According to RPBE + transition-state theory with r2SCAN vibrations, a single Ti vacancy at the mixed Si/Ti-terminated TiSi(001) surface (FeB type) (without reconstruction, thermodynamically most stable termination) (remark: the same calculation in r2SCAN missed its lab check on pure metals' adatoms; a lower path may exist; uses lower magnetic states in which it wasn't relaxed; this ideal face wouldn't be stable in equilibrium) has a lg D_defect (D in cm²/s, 300 °C, ⊥ [010]) of -22.7, a log10 of the mass-transfer surface diffusivity δs·Ds in cm^3/s across [010] at 100 °C, stoichiometric composition of -52.8, a log10 of the mass-transfer surface diffusivity δs·Ds in cm^3/s across [010] at 300 °C, stoichiometric composition of -36.6 and a log10 of the mass-transfer surface diffusivity δs·Ds in cm^3/s across [010] at 400 °C, stoichiometric composition of -32.1.

At the RPBE + transition-state theory with r2SCAN vibrations level, V_Si on Si-terminated C40-TaSi2(10-11) (surface atoms displaced to the lowest-energy structure found in the as-cut cell) (remark: the same calculation in r2SCAN missed its lab check on pure metals' adatoms; its lowest form is 2 × Si vacancy plus Si adatom; a lower path may exist) shows a lg D_defect (D in cm²/s, 300 °C, ⊥ [010]) of -12.4, a log10 of the mass-transfer surface diffusivity δs·Ds in cm^3/s across [010] at 100 °C, stoichiometric composition of -32.9, a log10 of the mass-transfer surface diffusivity δs·Ds in cm^3/s across [010] at 300 °C, stoichiometric composition of -24.8 and a log10 of the mass-transfer surface diffusivity δs·Ds in cm^3/s across [010] at 400 °C, stoichiometric composition of -22.6.

According to r2SCAN + transition-state theory with r2SCAN vibrations, a native calcium interstitial in orthorhombic calcium monosilicide (Cmcm) (remark: this method missed its lab check on diffusion in compounds; a lower path may exist; uses lower magnetic states in which it wasn't relaxed) has a base-10 logarithm of the b-axis defect diffusivity in cm²/s at 300 °C of -13.3.

At the r2SCAN + transition-state theory with r2SCAN vibrations level, V_NiV_Si in orthorhombic dinickel silicide (Pnma) (remark: this method missed its lab check on diffusion in compounds; a lower path may exist) shows a base-10 logarithm of the b-axis defect diffusivity in cm²/s at 300 °C of -12.0.

According to RPBE + transition-state theory with r2SCAN vibrations, complex of one Si atom on an Nb site and one Nb vacancy in hexagonal niobium disilicide (P6_222) (remark: the same calculation in r2SCAN missed its lab check on diffusion in compounds; a lower path may exist) has a base-10 logarithm of the c-axis defect diffusivity in cm²/s at 300 °C of -34.3.

At the PBEsol + transition-state theory with r2SCAN vibrations level, W adatom on W(321) (bcc) (surface reconstruction not considered) (remark: the same calculation in r2SCAN missed its lab check) shows a log10[Dd (cm²/s)] along [-111] at T = 300 °C of -10.6, a log10 surface mass diffusivity δD [cm³/s], [-111] direction, 100 °C of -33.3, a log10 surface mass diffusivity δD [cm³/s], [-111] direction, 300 °C of -25.1 and a log10 surface mass diffusivity δD [cm³/s], [-111] direction, 400 °C of -22.9.

According to PBEsol + transition-state theory with r2SCAN vibrations, the Al adatom on a D0_22-structured Al3Hf(001) slab terminated by Al atoms (surface atoms displaced to the lowest-energy structure found in the as-cut cell) (remark: the same calculation in r2SCAN missed its lab check on pure metals' adatoms) has a log10 D of the defect itself, not weighted by its concentration, in cm²/s at 300 °C of -10.0, a log10 of the surface-layer thickness–diffusivity product for mass transport (δD, cm^3 s^-1), 100 °C, at exact stoichiometry of -26.6, a log10 of the surface-layer thickness–diffusivity product for mass transport (δD, cm^3 s^-1), 300 °C, at exact stoichiometry of -20.8 and a log10 of the surface-layer thickness–diffusivity product for mass transport (δD, cm^3 s^-1), 400 °C, at exact stoichiometry of -19.3.

At the r2SCAN + transition-state theory with r2SCAN vibrations level, Si vacancy in PdSi (Pnma) (remark: this method missed its lab check on diffusion in compounds) shows a base-10 logarithm of the c-axis defect diffusivity in cm²/s at 300 °C of -10.8.